Simulation summary

When amorphous In50Sn28Al16Zn6 oxide is calculated with r2SCAN with HSE06's shift (remark: a learned potential made the glass), the refractive index at 633 nm is 2.038.
We ran r2SCAN with HSE06's shift on (In<sub>2</sub>O<sub>3</sub>)<sub>0.361</sub>(Ga<sub>2</sub>O<sub>3</sub>)<sub>0.279</sub>(SnO<sub>2</sub>)<sub>0.361</sub> glass (remark: a learned potential made the glass) and found that its refractive index at 633 nm is 2.047.
When Si<sub>40</sub>C<sub>5</sub>N<sub>55</sub> glass (at.%, density 2.630 g/cm³) is calculated with r2SCAN with HSE06's shift (remark: a learned potential made the glass; this method failed a lab check: refractive index), the refractive index at 633 nm is 2.052.
We ran r2SCAN with HSE06's shift on 33.3La<sub>2</sub>O<sub>3</sub>·51.9SiO<sub>2</sub>·14.8Al<sub>2</sub>O<sub>3</sub> glass (remark: a learned potential made the glass) and found that its refractive index at 633 nm is 1.804.
We ran r2SCAN with HSE06's shift on (SnO<sub>2</sub>)<sub>0.509</sub>(ZnO)<sub>0.335</sub>(In<sub>2</sub>O<sub>3</sub>)<sub>0.156</sub> glass (remark: a learned potential made the glass) and found that its refractive index at 633 nm is 2.103.
When (SnO<sub>2</sub>)<sub>0.739</sub>(In<sub>2</sub>O<sub>3</sub>)<sub>0.087</sub>(ZnO)<sub>0.174</sub> glass is calculated with r2SCAN with HSE06's shift (remark: a learned potential made the glass), the refractive index at 633 nm is 2.091.
We ran r2SCAN with HSE06's shift on Si<sub>64</sub>N<sub>31</sub>H<sub>5</sub> glass (at.%, density 2.608 g/cm³) (remark: a learned potential made the glass; this method failed a lab check: refractive index) and found that its refractive index at 633 nm is 3.233.
When Si<sub>55</sub>H<sub>45</sub> glass (at.%, density 1.691 g/cm³) is calculated with r2SCAN with HSE06's shift (remark: a learned potential made the glass; this method failed a lab check: refractive index), the refractive index at 633 nm is 2.776.
When amorphous Zn73Ga27 oxide is calculated with r2SCAN with HSE06's shift (remark: a learned potential made the glass), the refractive index at 633 nm is 2.001.
We ran r2SCAN with HSE06's shift on 58SnO<sub>2</sub>·22ZnO·14HfO<sub>2</sub>·6SiO<sub>2</sub> glass (remark: a learned potential made the glass) and found that its refractive index at 633 nm is 2.016.
We ran r2SCAN with HSE06's shift on 52.6SnO<sub>2</sub>·16.7Al<sub>2</sub>O<sub>3</sub>·11.5In<sub>2</sub>O<sub>3</sub>·19.2ZnO glass (remark: a learned potential made the glass) and found that its refractive index at 633 nm is 1.983.
We ran r2SCAN with HSE06's shift on (In<sub>2</sub>O<sub>3</sub>)<sub>0.6</sub>(ZnO)<sub>0.304</sub>(SnO<sub>2</sub>)<sub>0.096</sub> glass (remark: a learned potential made the glass) and found that its refractive index at 633 nm is 2.148.
We ran r2SCAN with HSE06's shift on 25In<sub>2</sub>O<sub>3</sub>·38.9ZnO·13.9Ga<sub>2</sub>O<sub>3</sub>·22.2SnO<sub>2</sub> glass (remark: a learned potential made the glass) and found that its refractive index at 633 nm is 2.065.
When amorphous Si53P21Zn19La7 oxide is calculated with r2SCAN with HSE06's shift (remark: a learned potential made the glass), the refractive index at 633 nm is 1.570.
We ran r2SCAN with HSE06's shift on 59.3ZnO·34.9SnO<sub>2</sub>·5.8Al<sub>2</sub>O<sub>3</sub> glass (remark: a learned potential made the glass) and found that its refractive index at 633 nm is 2.007.
We ran r2SCAN with HSE06's shift on Si<sub>58</sub>N<sub>42</sub> glass (at.%, density 2.717 g/cm³) (remark: a learned potential made the glass; this method failed a lab check: refractive index) and found that its refractive index at 633 nm is 2.947.
When 58.7In<sub>2</sub>O<sub>3</sub>·23.8SnO<sub>2</sub>·17.5SiO<sub>2</sub> glass is calculated with r2SCAN with HSE06's shift (remark: a learned potential made the glass), the refractive index at 633 nm is 2.049.
We ran r2SCAN with HSE06's shift on 44.6ZnO·17.2Al<sub>2</sub>O<sub>3</sub>·28SiO<sub>2</sub>·10.2In<sub>2</sub>O<sub>3</sub> glass (remark: a learned potential made the glass) and found that its refractive index at 633 nm is 1.783.
When (SnO<sub>2</sub>)<sub>0.817</sub>(In<sub>2</sub>O<sub>3</sub>)<sub>0.183</sub> glass is calculated with r2SCAN with HSE06's shift (remark: a learned potential made the glass), the refractive index at 633 nm is 2.089.
When amorphous Sn80Mg20 oxide is calculated with r2SCAN with HSE06's shift (remark: a learned potential made the glass), the refractive index at 633 nm is 2.001.
We ran r2SCAN with HSE06's shift on amorphous Zn52Ga22In20Sn6 oxide (remark: a learned potential made the glass) and found that its refractive index at 633 nm is 2.040.
When 22.7Ga<sub>2</sub>O<sub>3</sub>·36.8SnO<sub>2</sub>·27ZrO<sub>2</sub>·13.5ZnO glass is calculated with r2SCAN with HSE06's shift (remark: a learned potential made the glass), the refractive index at 633 nm is 2.021.
When 63.9In<sub>2</sub>O<sub>3</sub>·36.1HfO<sub>2</sub> glass is calculated with r2SCAN with HSE06's shift (remark: a learned potential made the glass), the refractive index at 633 nm is 2.093.
We ran r2SCAN with HSE06's shift on 70.1ZnO·14.9Ga<sub>2</sub>O<sub>3</sub>·14.9WO<sub>3</sub> glass (remark: a learned potential made the glass) and found that its refractive index at 633 nm is 1.994.
We ran r2SCAN with HSE06's shift on 53.8In<sub>2</sub>O<sub>3</sub>·46.2SiO<sub>2</sub> glass (remark: a learned potential made the glass) and found that its refractive index at 633 nm is 1.897.
We ran r2SCAN with HSE06's shift on 57SnO<sub>2</sub>·19.2In<sub>2</sub>O<sub>3</sub>·13.2Ga<sub>2</sub>O<sub>3</sub>·10.6HfO<sub>2</sub> glass (remark: a learned potential made the glass) and found that its refractive index at 633 nm is 2.047.
We ran r2SCAN with HSE06's shift on Si<sub>77</sub>N<sub>11</sub>H<sub>12</sub> glass (at.%, density 2.346 g/cm³) (remark: a learned potential made the glass; this method failed a lab check: refractive index) and found that its refractive index at 633 nm is 3.753.
When Si<sub>50</sub>B<sub>8</sub>N<sub>12</sub>H<sub>30</sub> glass (at.%, density 2.081 g/cm³) is calculated with r2SCAN with HSE06's shift (remark: a learned potential made the glass; this method failed a lab check: refractive index), the refractive index at 633 nm is 3.249.
When non-crystalline 47.7In2O3-48.5ZnO-3.8Ga2O3 (mol%) is calculated with r2SCAN with HSE06's shift (remark: a learned potential made the glass), the refractive index at 633 nm is 2.145.
When (SnO<sub>2</sub>)<sub>0.839</sub>(In<sub>2</sub>O<sub>3</sub>)<sub>0.075</sub>(ZnO)<sub>0.086</sub> glass is calculated with r2SCAN with HSE06's shift (remark: a learned potential made the glass), the refractive index at 633 nm is 2.081.
We ran r2SCAN with HSE06's shift on 33.3In<sub>2</sub>O<sub>3</sub>·42.7ZnO·14.7SnO<sub>2</sub>·9.3GeO<sub>2</sub> glass (remark: a learned potential made the glass) and found that its refractive index at 633 nm is 2.079.
When a-Si₃₂.₅La₆.₇O₃₂.₂N₂₈.₆ is calculated with r2SCAN with HSE06's shift (remark: a learned potential made the glass), the refractive index at 633 nm is 1.850.